Calculations on the reaction HI(g) → I(surface) + 1/2 H2(g) on clean TiN(100) surface after uptake of 1.4 I atoms/nm² (0.71 nm² cell) with RPBE//r²SCAN+rVV10 (remark: not checked against measurements) yield an avg. reaction energy, zero to current coverage of -1.45 eV. With RPBE//r²SCAN+rVV10, we obtain for the reaction H(surface) + 1/2 Br2(g) → Br(surface) + 1/2 H2(g) on 4H-SiC(0001):H (1 ML H on the top Si layer) after substitution of 6.1 H nm⁻² by Br (0.98 nm² cell) (remark: r2SCAN+rVV10 missed its lab check on metals; on the hexagonally stacked one of this polytype's two terraces) an avg. reaction energy, zero to current coverage of -0.76 eV. Calculations on the reaction NH2(surface) + 1/2 Cl2(g) → Cl(surface) + 1/2 N2(g) + H2(g) on (10-10) surface of GaN, capped with one NH2 per top-layer Ga and one H per top-layer N, in which 6.1 NH2 per nm² have been replaced by Cl (0.99 nm² cell) with HSE06//r²SCAN+rVV10 (remark: not checked against measurements) yield an avg. reaction energy, zero to current coverage of -0.76 eV. With RPBE//r²SCAN+rVV10, we obtain for the reaction NH3(g) → N(surface) + 3/2 H2(g) on N adsorbed on clean Rh(100), coverage 0.9 nm⁻² (1.15 nm² cell) (remark: r2SCAN+rVV10 missed its lab check) an avg. reaction energy, zero to current coverage of 0.67 eV.